Simulation summary

crystal & system & method & remark & result \\
\hline
amorphous MoO3 with 4.1 OH/nm² (model of the native oxide on Mo) & reaction O-H* + MoO2Cl2 → O-MoO2Cl* + HCl at a full inhibitor layer of (dimethylamino)trimethylsilane (bound by SiMe3(NMe2) + H* → SiC3H9* + C2H7N; 2.7 per nm²), less one molecule per cell,, 1.46 nm² cell, gas at 10 Pa & transition-state theory on rev-vdW-DF2//r2SCAN+rVV10 & not checked against measurements; a structure isn't fully relaxed; from a constrained structure, not a true saddle; one patch of a glass that a learned potential made; with estimated vibrations & log10 of the site-normalised net rate (s⁻¹) at 250 °C, parallel reactions not considered -0.7; log10 of the site-normalised net rate (s⁻¹) at 400 °C, parallel reactions not considered -0.8; log10 of the site-normalised net rate (s⁻¹) at 550 °C, parallel reactions not considered -0.8 \\
thermal ALD cycle TaF5 → purge → SiH2I2 → purge for TaSi2 on the Si-terminated (10-12) surface of TaSi2 & doses: 10 Pa for 2 s then 100 Pa for 10 s, with 5 s purges & a mean-field microkinetic model on r2SCAN+rVV10//rev-vdW-DF2 (worse than guessing on published processes) & this model missed its lab check; some by-products' volatility is assumed; a dose's limit may be the assumed depth at some temperatures & lower limit of the ALD temperature window (scanned from 50 to 400 °C) 175 °C; T_max of the ALD window (temperature scan from 50 to 400 °C) 400 °C \\
bare TiN(100) & reaction Ru(chd)(CO)3 → C9H7O3Ru* + H* (by C-H scission, on the surface's metal atoms; Ru(chd)(CO)3 = tricarbonyl(1,3-cyclohexadiene)ruthenium) at a full inhibitor layer of acetylacetone (enol) (bound by Hacac → C5H7O2* + ½ H2; 3.4 per nm²), 1.78 nm² cell, gas at 10 Pa & transition-state theory on r2SCAN+rVV10 & not checked against measurements; from a constrained structure, not a true saddle; its electronic state is in doubt; with estimated vibrations & log10 of the frequency factor for reaction of the adsorbed molecule in s⁻¹ at 250 °C 12.3; log10 k_fwd (k_fwd in s⁻¹, adsorbed reactant) at 250 °C -34.5 \\
the gas-phase reaction Rh(hfac)(CO)2 → Rh(CO)2 + hfac & hfac: hexafluoroacetylacetonato & a collision-limit estimate on PBE0-D3(BJ) & not checked against measurements & log10(k∞,max/s⁻¹) at 200 °C -24.7; log10(k∞,max/s⁻¹) at 300 °C -16.6; log10(k∞,max/s⁻¹) at 400 °C -10.8 \\
cerium-doped Hf0.5Zr0.5O2, monoclinic P21/c polymorph, 12.5% cation-site doping & clamped to the polar phase's (001) plane at 0% biaxial strain, in its own lowest orientation, one quasi-random Hf14Zr14Ce4O64 cell & r2SCAN+rVV10 & - & density (ρ) 7.866 g/cc; effective infrared-active mode frequency 333 1/cm \\
borophosphosilicate glass with a 3:2:14 molar ratio of boron to phosphorus to silicon (model composition Si28B6P4O75) & reaction Si-O + H2O → Si-OH + H-O of one molecule with one Si-O bond, at one 1.62 Å bond picked for a low transition state, with the attacked Si bonded to 4 O, and the leaving O to 2 Si at an angle of 144° to the bond, at the transition state & r2SCAN+rVV10 & the glass is a bond-switching model & net atomic charge on the attacked Si (Bader) 3.26 e; Bader charge q(O) of the leaving atom -1.55 e; net atomic charge of the molecule's O from Bader analysis -1.44 e; atoms-in-molecules (AIM) net charge of the transferred hydrogen 0.66 e \\
a-In–Ga–Zn–O with cation ratio In:Ga:Zn = 3:1:2 & In atom (bonded to 5 O and 1 H; to 6 O without the defect; 2.35 Å from the defect) at an O vacancy holding one H (charge -1; as H on metal; the missing O was bonded to 2 In and 1 Ga; nearest metals Ga at 1.8 Å, In at 2.2 Å, In at 2.4 Å, Ga at 3.4 Å and Zn at 3.5 Å) & r2SCAN & not checked against measurements; a learned potential made the glass; it may ionize in a larger cell; metals trap two of the electrons, and in HSE06 such forms are almost never as stable as charge +1; without the cell's charged background, about 0.2 eV higher per unit of positive charge; with the core hole its sign may differ & initial-state In 1s core-level binding energy shift relative to the In average in the defect-free film -0.26 eV; initial-state In 1s core-level binding energy shift relative to the same atom in the defect-free structure 0.17 eV \\
RuO4 adsorbate on the clean (0001) surface of ruthenium & coverage 0.99 per nm², intact & r2SCAN+rVV10 & partly dissociated, with a bond stretched by over 18%; at best metastable, as a reacted form is lower in r2SCAN+rVV10 & adsorbate charge state from Bader charge analysis (net charge, electron gain negative) -1.97 e; adsorbate-induced work-function shift, Δφ 0.40 eV \\
second transition state in the aqueous cleavage of the Al-O bond of [Al(OH)3-OSi(OH)3]⁻ (a cluster model of a silicate of Al) by HF2⁻ & 3 further explicit waters, etchant at 1 mol/L, a path on which the metal first binds the new group; at this point: Al-F forms & B3LYP-D4/C-PCM & continuum solvation is poor at so high a charge & Al–O distance to the leaving group 1.760 Å; imag. freq. (abs. value) 114 1/cm; length of the partially formed Al-F bond 2.539 Å; ∠(incoming group···central atom–leaving group) 85 deg \\
breaking of the Ga-As bond in a cluster model of GaAs, Ga(OH)2(H2O)-AsH2, on reaction with HF in the aqueous phase & 3 further explicit waters, etchant at 1 mol/L, a path on which the metal first binds the new group & ωB97M-V/C-PCM//B3LYP-D4 & this method missed its lab check; the metal has fewer neighbors than in many solids, so may react far more easily than its film; the metal may hold too few waters; ωB97M-V's barriers on metals are below measured ones & maximum Gibbs energy rise from the reactants or any minimum to a later transition state at 25 °C 93.5 kJ/mol; log10(k_Eyring/s⁻¹) per bond at 25 °C with 1 mol/L etchant -3.6 \\
monoclinic (P21/c) HfO2 with Al on 3.12% of the cation sites and F on 1.56% of the anion sites & stress-free, one quasi-random Hf31AlO63F cell & PBEsol & not checked against measurements & energy relative to the polar orthorhombic Pca2_1 phase -60.0 meV per formula unit \\
gas-phase dissociation Zr(NMe2)(OH)3⁺ → Zr(OH)3 + NMe2⁺ & - & ωB97M-V//ωB97X-D3(BJ) & not checked against measurements; a ground state's spin is unsure; the ion is taken intact, though it has a lower isomer & dissociation energy (T = 0 K) 5.14 eV \\
gas-phase reaction GeH3(tBu) → GeH3 + tBu & - & ωB97M(2)//PBE0-D3(BJ) & - & bond dissociation enthalpy (BDE) at 298 K 299.5 kJ/mol \\
adsorbed layer of C atoms on Co/Si-terminated CoSi2(110) & 1.21 nm² cell & RPBE//rev-vdW-DF2 & not checked against measurements; the surface itself rearranges; lies above a mixture of thinner and denser layers in rev-vdW-DF2 & integral formation energy per adsorbate at 4.9 nm⁻², CH4(g)/H2(g) references 2.76 eV \\
Ruddlesden-Popper phase Ca3Hf2O7 & (001) film at 0% biaxial strain, space group Cmc21, the ideal Ruddlesden-Popper cell's axes a ≤ b, single domain at 0 K and fixed strain & r2SCAN+rVV10 with PBEsol's Born charges and ε∞ & not checked against measurements & cross-plane relative permittivity ε_r from the D–E chord between ±1 MV/cm 18.7; through-thickness polarization induced by a 1 MV/cm field 1.56 μC cm⁻²; electrostatic energy density stored at 1 MV/cm along the film normal 0.78 J/cm³ \\
gas-phase dissociative ionization e⁻ + c-C4H2F6 → C4H2F5 (SMILES F[C]1CC(F)(F)C1(F)F) + F⁺ + 2 e⁻ & parent molecule: 1,1,2,2,3,3-hexafluorocyclobutane & PBE0-D3(BJ)//ωB97X-D3(BJ) & - & 0 K thermochemical threshold energy 22.31 eV \\
gas-phase dissociative electron attachment e⁻ + TMDSO → CH3SiH(O)CH3⁻ + SiHMe2 & parent molecule: 1,1,3,3-tetramethyldisiloxane & ωB97M-V//ωB97X-D3(BJ) & not checked against measurements & 0 K thermochemical threshold energy 2.80 eV \\
second transition state in the aqueous cleavage of the Si-O bond of Si(NHSiH3)2(OH)-OSiH3 (a cluster model of silicon oxynitride) by water & 3 further explicit waters, in pure water, associative path; at this point: Si-O breaks and H transfer & B3LYP-D4/C-PCM & - & Si–O distance to the leaving group 1.943 Å; imag. freq. (abs. value) 433 1/cm \\
one Ru atom on free-standing pristine monolayer 1H-MoS2, at 2% biaxial tension & where it lands & r2SCAN+rVV10 & - & QTAIM charge of Ru 0.43 e; Hirshfeld moment on Ru 1.33 Bohr magnetons; total spin magnetic moment 2 Bohr magnetons; r_min(Ru–S) 2.26 Å; r_min(Ru–Mo) 2.66 Å \\
gas-phase dissociation MeN=CH2 → H2CN + CH3 & parent molecule: N-methylmethanimine & r2SCAN-D4//ωB97X-D3(BJ) & not checked against measurements & ΔE_diss(0 K) 2.75 eV \\
a free-standing (-111) film of 5 cation layers cut from monoclinic (P21/c) HfO2 & with 3 NH3 taken up on each face per 44 Å² cell & one-shot HSE06 on r2SCAN+rVV10 orbitals and geometries & this method missed its lab check; sensitive to the arrangement of H; the k-mesh can miss a band edge & ionisation potential from the bulk valence band maximum averaged over the two faces 5.21 eV \\
5-fold site on the GaF3(01-12) surface & reaction Ga* + 3 F* + 2 Si(CH3)3(OCH3)(g) → Ga vacancy + GaF(OCH3)2(g) + 2 SiF(CH3)3(g) at a top Ga atom (originally bonded to 5 F), 2.01 nm² cell & HSE06-D3(BJ)//r2SCAN+rVV10 & r2SCAN+rVV10 missed its lab check on which materials etch & overall reaction energy per removed atom 3.67 eV \\
clean (111) surface of rhodium & Cl atom (bonded to Ta) of intact adsorbed TaCl5, coverage 1.01 per nm² & RPBE ΔSCF on r2SCAN+rVV10 geometries & not checked against measurements; a charge-transfer final state, so the main line may lie higher & shift in chlorine 2p3/2 binding energy, referred to the vacuum level by adding the adsorbate-free surface's work function, from that of Ta-bonded Cl lying 2.27 Å from its heavy neighbor in TaCl5 vapor -3.34 eV \\
gas-phase ligand exchange BCl3 + Al(N(CH3)2)3 → BCl2N(CH3)2 + Al(N(CH3)2)2Cl & - & transition-state theory with Eckart tunneling on PBE0-D3(BJ)//ωB97X-D3(BJ) & not checked against measurements; in ωB97M-V at 300 °C it's limited by collisions, so only an upper bound; overstated, as the saddle lies below the reactants; the pair may be trapped as a complex & common logarithm of the high-pressure limiting rate coefficient in cm³ molecule⁻¹ s⁻¹ at 100 °C -9.6; common logarithm of the high-pressure limiting rate coefficient in cm³ molecule⁻¹ s⁻¹ at 200 °C -9.5; common logarithm of the high-pressure limiting rate coefficient in cm³ molecule⁻¹ s⁻¹ at 300 °C -9.5; common logarithm of the high-pressure limiting rate coefficient in cm³ molecule⁻¹ s⁻¹ at 400 °C -9.4 \\